| compound | space group | case | functional | result | measured |
|---|---|---|---|---|---|
| Ga5Pt3Pr2 | No. 72 | - | r2SCAN meta-GGA | density 10.57 g/cm³; energy above competing phases -27 meV/atom; states at Fermi level 0.48 per eV per atom | - |
| PdHf23N12 | Pmm2 | no spin | r2SCAN meta-GGA | density 13.20 g/cm³; cohesive energy 7.05 eV/atom; states at Fermi level 0.435 per eV per atom | - |
| Rh2Ru | No. 139 | - | r2SCAN meta-GGA | density 12.44 g/cm³; energy above competing phases 10 meV/atom; cohesive energy 5.70 eV/atom; states at Fermi level 0.93 per eV per atom | - |
| LuAg2 | I4/mmm | - | r2SCAN meta-GGA | density 10.78 g/cm³; energy above competing phases -53 meV/atom; cohesive energy 3.67 eV/atom; states at Fermi level 0.32 per eV per atom | - |
| GaIr3Pu2 | No. 166 | - | r2SCAN meta-GGA | density 17.47 g/cm³; energy above competing phases -28 meV/atom; cohesive energy 5.89 eV/atom; states at Fermi level 1.30 per eV per atom | - |
| Al2Pt3Y | No. 194 | - | r2SCAN meta-GGA | density 11.80 g/cm³; energy above competing phases -37 meV/atom; cohesive energy 5.98 eV/atom; states at Fermi level 0.27 per eV per atom | - |
| AgBaO2 | No. 123 | - | r2SCAN meta-GGA | density 6.87 g/cm³; energy above competing phases -16 meV/atom; cohesive energy 4.25 eV/atom; states at Fermi level 0.15 per eV per atom | - |
| Sc2GeTe4 | C2/m | - | r2SCAN meta-GGA | density 5.31 g/cm³; energy above competing phases 53 meV/atom; cohesive energy 3.99 eV/atom | - |
| Nb2Y5O12 | No. 12 | - | r2SCAN meta-GGA | density 5.35 g/cm³; energy above competing phases 17 meV/atom; cohesive energy 7.14 eV/atom | - |
| PbCuDy | No. 186 | - | r2SCAN meta-GGA | density 10.81 g/cm³; energy above competing phases 26 meV/atom; states at Fermi level 0.12 per eV per atom | - |
| Na2GeS3 | No. 14 | - | r2SCAN meta-GGA | density 2.55 g/cm³; energy above competing phases -10 meV/atom; cohesive energy 3.47 eV/atom | density 2.51 g/cm³ (monoclinic) |
| RaAl2O4 | P6322 | - | r2SCAN+rVV10 | density 5.34 g/cm³; energy above competing phases -64 meV/atom; cohesive energy 6.27 eV/atom | - |
| InCu2BSe4 | No. 82 | - | r2SCAN meta-GGA | density 5.74 g/cm³; energy above competing phases 51 meV/atom; cohesive energy 3.66 eV/atom | - |
| CoFe9Mn3 | No. 1 | - | r2SCAN meta-GGA | density 7.70 g/cm³; energy above competing phases 103 meV/atom; cohesive energy 4.29 eV/atom; states at Fermi level 0.64 per eV per atom | - |
| Al10Fe2U | No. 63 | - | r2SCAN meta-GGA | density 5.16 g/cm³; energy above competing phases -15 meV/atom; cohesive energy 4.15 eV/atom; states at Fermi level 0.45 per eV per atom | - |
| WMnMg2O6 | No. 2 | - | r2SCAN+U | density 5.65 g/cm³; energy above competing phases 36 meV/atom | - |